First-principles data

beta-silicon nitride, P-P pair (PSi–PSi), total spin moment of 0 μB in the 0 charge state and 1 μB in the -1 charge state; r2SCAN (remark: it has rearranged away from the named sites; one charge is never the lowest (negative U)); mass-weighted lattice relaxation ΔQ between the 0 and -1 charge states 2.78 amu^½ Å; max. atomic displacement, 0/-1 0.42 Å
gallium nitride (GaN), Ca-P pair (CaGa–PN), total spin moment of 0 μB in the +1 charge state and 1 μB in the 0 charge state, with a metastable structure in the 0 charge state; DD-r2SCAN; mass-weighted lattice relaxation ΔQ between the +1 and 0 charge states 7.41 amu^½ Å; max. atomic displacement, +1/0 0.68 Å
oxygen interstitial near the heterointerface of an amorphous HfO2 film on amorphous SiO2, depth 1.0 Å in a-HfO2 from interface 2, q = +2: 2 Hf and 1 O neighbours, q = -2: 2 Hf and 1 Si neighbours; HSE06 (remark: one site in one model; the defect moves or rebonds away from this site; not converged with the cell's size; this method missed its lab check; includes rebonding); 1D configuration coordinate offset ΔQ, charge states 0/-2 20.9 amu^½ Å
N_O point defect close to the interface of amorphous SiO2 on amorphous InGaZnO4, at a depth of 3.0 Å in amorphous InGaZnO4 from interface 1, with 1 Ga, 1 In and 2 Zn nearest neighbors; HSE06 (remark: one site in one model; a metastable level; the glass itself may hold the carrier; includes a wider rearrangement of the stack; not converged with the cell's size; an unsure charge correction; its depth differs with its charge; this method missed its lab check; includes rebonding); 1D configuration coordinate offset ΔQ, charge states +3/+2 28.3 amu^½ Å